First-principles data

r²SCAN run on FeLuO₆Sr₂ (space group #225), (001) biaxial strain, ε = +2% (remark: not the ground state) finished: magnetization M = 0.30 μB per atom
GGA-PBEsol run on CuGeNi₆ (space group #187) finished: magnetization M = 0.19 μB per atom
GGA-PBEsol run on MnPb₃Ru₄ (space group #139), under biaxial strain of +1.6% in the (001) plane, other dimensions fixed finished: magnetization M = 0.00 μB per atom
HSE run on Ba₃Ni₂O₁₂Sb₂Sr (space group #115), using the Ba₃SrNi₂Bi₂O₁₂ cell parameters finished: magnetization M = 0.10 μB per atom
BEEF-vdW run on PbPr2Sc2O7 (space group I4/mmm) finished: magnetization M = 0.33 μB per atom
r²SCAN run on PuGa2 (space group P6/mmm) finished: magnetization M = 1.88 μB per atom
GGA-PBEsol run on C₃Si₂V (space group #36), Cmc21 ordered phase, 56% dissimilar pairs finished: magnetization M = 0.16 μB per atom
HSE run on Se₄Ti₃ (space group #12), sheared by +3.6% between the [010] and [001] axes (remark: doubtful) finished: magnetization M = 0.14 μB per atom
rMS-RPBEl run on Au₂Co₇ (space group #162), using the Pd₇Au₂ cell parameters finished: magnetization M = 1.52 μB per atom
r²SCAN run on Cd₃MnPt₄ (space group #47), using the MnPt₄Zn₃ cell parameters finished: magnetization M = 0.57 μB per atom
GGA-PBEsol run on Co₂In₃Ni₆Pd (space group #156) finished: magnetization M = 0.25 μB per atom
v2-sregTM run on CrNbO₃ (space group #167) finished: magnetization M = 0.98 μB per atom
r²SCAN run on HfMnPd6 (space group P4/mmm) finished: magnetization M = 0.57 μB per atom
GGA-PBEsol run on Cu₃Ge₄O₁₂Sr (space group #204) finished: magnetization M = 0.15 μB per atom
HSE run on Sr2FeAsO6 (space group I4/m), spins alternating (001) planes finished: magnetization M = 0.00 μB per atom
DSH run on B₂CrGaO₆ (space group #148), moments aligned in the same direction finished: magnetization M = 0.30 μB per atom
SCAN run on CoGeIrSc (space group #216) finished: magnetization M = 0.26 μB per atom
HSE12s run on cubic CaO₃Ru finished: magnetization M = 0.40 μB per atom
LDA (VWN) run on fcc Fe (space group #225), uniaxial [110] strain of -0.5% finished: magnetization M = 2.43 μB per atom [measured: Fe (fcc, Fm-3m): saturation moment per atom = 2.5 μB (film, metastable fcc, epitaxial, high-spin, lattice constant 3.65 A)]
GGA-PBEsol run on FeO₄Rb₃ (space group #139) finished: magnetization M = 0.62 μB per atom
HSE run on CrGd₂O₆ (space group #121), using the Gd₂MoO₆ cell parameters finished: magnetization M = 1.56 μB per atom
GGA-PBEsol run on Co₈Ti (space group #139), uniaxial [001] strain of -0.8% finished: magnetization M = 1.15 μB per atom
HSE run on TeV (space group #63), uniaxial [100] strain of -1.2% finished: magnetization M = 0.00 μB per atom
SOGGA run on CrF₆Pt (space group #2), magnetic moments reversed on every other (001) plane (remark: doubtful: the run may have ended in a false, metastable or unconverged electronic or spin state) finished: magnetization M = 0.00 μB per atom
GGA-PBEsol run on Ta4Cr3C7 (space group R3), spins parallel finished: magnetization M = 0.34 μB per atom
vdW-DF-C09 run on Mn₂S₃ (space group #167) finished: magnetization M = 0.00 μB per atom
HSE run on H₆InMnV (space group #149) (remark: doubtful) finished: magnetization M = 0.11 μB per atom
HSE run on MnNiTe (space group #160) finished: magnetization M = 0.00 μB per atom
mBJ run on beta-CrO₄P, magnetic moments reversed on every other (010) plane finished: magnetization M = 0.00 μB per atom
r²SCAN run on Al₃Ga₃Mn₂ (space group #21) finished: magnetization M = 0.55 μB per atom
vdW-DF-C09 run on FeCoNi2 (space group Pmm2), +2.25% shear strain between [001] and [100] finished: magnetization M = 1.36 μB per atom
mBEEF run on HfO₄V (space group #12), under biaxial strain of +2.4% in the (001) plane, other dimensions fixed finished: magnetization M = 0.17 μB per atom